Computed values

[r2SCAN+rVV10] Si0.9Mg0.1O1.27N0.42 glass (remark: a learned potential made the glass; this method failed its lab check; its conductivities tend to be low): AF thermal conductivity at 300 K = 0.980 W/mK, thermal diffusivity α at 300 K = 0.536 mm²/s
[r2SCAN+rVV10] B0.11C0.49H0.4 glass (1.410 g/cm3) (remark: a learned potential made the glass; this method failed its lab check; its conductivities tend to be low): κ_AF at 600 K = 0.939 W/mK
[r2SCAN+rVV10] SiO2-Al2O3-SrO glass (molar ratio 53.8:17:29.2) (remark: a learned potential made the glass): ρ = 3.161 g/cc, E-modulus = 75.997 GPa, mean cation coordination number = 4.791, average bond distance = 2.029 Å, formation energy E_f = -3.175 eV atom⁻¹
[r2SCAN+rVV10] amorphous Si83La17 oxynitride with 47% N (remark: a learned potential made the glass; this method failed its lab check; its conductivities tend to be low): κ_AF at 600 K = 1.09 W/mK
[r2SCAN+rVV10] Si0.72Y0.28O0.78N0.72 glass (remark: a learned potential made the glass): glass-limit thermal conductivity at 300 K from Cahill's formula = 1.2 W/mK, κ_min (Cahill-Pohl, high-T limit) = 1.5 W/mK, longitudinal sound velocity v_l = 7.05 km/s, transverse sound velocity = 3.93 km/s
[r2SCAN+rVV10] HfO0.94N0.71 glass (remark: a learned potential made the glass): mean Born effective charge of hafnium = 4.90 e, mean Born effective charge of nitrogen = -3.33 e, mean Born effective charge of oxygen = -2.72 e
[r2SCAN+rVV10] Si0.56B0.29Al0.15O1.08N0.46 glass (remark: a learned potential made the glass): ρ = 2.376 g/cc, E-modulus = 95.005 GPa, mean cation coordination number = 3.690, average bond distance = 1.625 Å, formation energy E_f = -2.234 eV atom⁻¹
[r2SCAN+rVV10] Zn0.38Ga0.37In0.25O1.31 glass (remark: a learned potential made the glass; this method failed its lab check; its conductivities tend to be low): κ_AF at 100 K = 0.455 W/mK, κ_AF at 150 K = 0.586 W/mK, κ_AF at 200 K = 0.672 W/mK, κ_AF at 250 K = 0.731 W/mK, κ_AF at 400 K = 0.820 W/mK, κ_AF at 500 K = 0.847 W/mK
[r2SCAN meta-GGA] SiO2-B2O3-P2O5-ZnO glass (molar ratio 65.4:15.1:10.7:8.8) (remark: a learned potential made the glass): DC dielectric constant = 4.325
[r2SCAN+rVV10] ZrO2-La2O3-Al2O3 glass (molar ratio 70.1:16.9:13) (remark: a learned potential made the glass): ρ = 5.344 g/cc, E-modulus = 115.682 GPa, mean cation coordination number = 6.200, average bond distance = 2.197 Å, formation energy E_f = -3.623 eV atom⁻¹
[r2SCAN+rVV10] Si0.84Zr0.16O0.3N1.13 glass (remark: a learned potential made the glass): harmonic lattice specific heat C_V at 100 K = 0.167 J/(g K), harmonic lattice specific heat C_V at 150 K = 0.296 J/(g K), harmonic lattice specific heat C_V at 200 K = 0.414 J/(g K), harmonic lattice specific heat C_V at 250 K = 0.517 J/(g K), harmonic lattice specific heat C_V at 300 K = 0.602 J/(g K), harmonic lattice specific heat C_V at 400 K = 0.729 J/(g K)
[r2SCAN+rVV10] Ge32Se28Te21S19 glass (remark: a learned potential made the glass; this method failed its lab check; its conductivities tend to be low): κ_AF at 600 K = 0.141 W/mK